* Br-substituted SnO2 (P42/mnm, O-site dopant fraction x = 2.08%, N_Br = 1.1×10²¹ cm⁻³), periodic array of neutral dopants, at the undoped r2SCAN lattice, site symmetry m, no spin-orbit coupling: r2SCAN meta-GGA (remark: not checked against measurements; another form is close in energy, and other methods may prefer it) dopant scattering strength for electrons 1.50 eV from the band edge at scattering vector 0.65 Å⁻¹, as rms matrix element times cell volume 62 eV Å³
* SiGe (F-43m) with P replacing 0.926% of the Ge atoms (2.2×10²⁰ cm⁻³), ordered alloy phase, periodic dopants in the neutral charge state, undoped r2SCAN lattice vectors, spin-orbit effects omitted: TASK on r2SCAN geometries (remark: not checked against measurements) dopant scattering strength for electrons 0.00 eV from the band edge at scattering vector 0.38 Å⁻¹, as rms matrix element times cell volume 74 eV Å³
* 4H-SiC (space group P6₃mc) with 1.56% of the Si atoms replaced by Ge (7.6×10²⁰ cm⁻³), uncharged dopants in a regular array, each on a hexagonal site next to 4 carbon atoms, r2SCAN lattice as before doping, 3m symmetry at the dopant, SOC ignored: TASK on r2SCAN geometries (remark: not checked against measurements; another form is close in energy, and other methods may prefer it) dopant scattering strength for electrons 0.00 eV from the band edge at scattering vector 1.18 Å⁻¹, as rms matrix element times cell volume 5 eV Å³
* P6_3mc GaN with a substitutional Te_N concentration of 9.2×10²⁰ cm⁻³ (2.08% of N sites), non-SOC calculation, ordered array of neutral impurities, host at its undoped r2SCAN lattice constants: HSE06 on r2SCAN geometries (remark: not checked against measurements) dopant scattering strength for electrons 1.21 eV from the band edge at scattering vector 0.61 Å⁻¹, as rms matrix element times cell volume 110 eV Å³
* ZnO (P63mc) with In on 2.78% of the Zn sites (1.2×10²¹ cm⁻³), periodic array of neutral dopants, at the undoped r2SCAN lattice, no spin-orbit coupling: TASK on r2SCAN geometries (remark: not checked against measurements) dopant scattering strength for electrons 1.05 eV from the band edge at scattering vector 0.60 Å⁻¹, as rms matrix element times cell volume 130 eV Å³
* P6_3mc GaN with a substitutional S_N concentration of 6.1×10²⁰ cm⁻³ (1.39% of N sites), non-SOC calculation, ordered array of neutral impurities, host at its undoped r2SCAN lattice constants: r2SCAN meta-GGA (remark: not checked against measurements) dopant scattering strength for electrons 0.65 eV from the band edge at scattering vector 0.40 Å⁻¹, as rms matrix element times cell volume 63 eV Å³
* Ga-site-doped GaN (P63mc, [Sn]/([Sn]+[Ga]) = 2.78%, N_Sn = 1.2×10²¹ cm⁻³), non-SOC calculation, ordered array of neutral impurities, host at its undoped r2SCAN lattice constants: TASK on r2SCAN geometries (remark: not checked against measurements) dopant scattering strength for electrons 1.21 eV from the band edge at scattering vector 0.61 Å⁻¹, as rms matrix element times cell volume 180 eV Å³
* Zn-site-doped ZnO (P63mc, [B]/([B]+[Zn]) = 6.25%, N_B = 2.6×10²¹ cm⁻³), non-SOC calculation, ordered array of neutral impurities, host at its undoped r2SCAN lattice constants: TASK on r2SCAN geometries (remark: not checked against measurements) dopant scattering strength for electrons 1.05 eV from the band edge at scattering vector 0.60 Å⁻¹, as rms matrix element times cell volume 92 eV Å³
* Ge-substituted SnO2 (P42/mnm, 3.12% of the Sn sublattice, dopant concentration 8.6×10²⁰ cm⁻³), non-SOC calculation, ordered array of neutral impurities, host at its undoped r2SCAN lattice constants: LAK on r2SCAN geometries (remark: not checked against measurements) dopant scattering strength for electrons 1.28 eV from the band edge at scattering vector 0.66 Å⁻¹, as rms matrix element times cell volume 22 eV Å³
* crystalline silicon (Fd-3m) with 9.2×10²⁰ cm⁻³ of tin impurities occupying 1.85% of the lattice sites, non-SOC calculation, ordered array of neutral impurities, host at its undoped r2SCAN lattice constants: r2SCAN meta-GGA (remark: not checked against measurements) dopant scattering strength for electrons 0.14 eV from the band edge at scattering vector 1.09 Å⁻¹, as rms matrix element times cell volume 7 eV Å³
* SnO2 (P42/mnm) with Ce on 6.25% of the Sn sites (1.7×10²¹ cm⁻³), periodic array of neutral dopants, at the undoped r2SCAN lattice, no spin-orbit coupling: LAK on r2SCAN geometries (remark: not checked against measurements) dopant scattering strength for electrons 1.90 eV from the band edge at scattering vector 0.82 Å⁻¹, as rms matrix element times cell volume 25 eV Å³
* Si3Ge (space group P-4m2) in which As replaces 2.08% of the Si atoms (7.5×10²⁰ cm⁻³), ordered alloy, periodic array of neutral dopants, site beside 2 Si and 2 Ge, at the undoped r2SCAN lattice, site symmetry mm2, no spin-orbit coupling: LAK on r2SCAN geometries (remark: not checked against measurements; another form is close in energy, and other methods may prefer it) dopant scattering strength for electrons 0.21 eV from the band edge at scattering vector 0.57 Å⁻¹, as rms matrix element times cell volume 17 eV Å³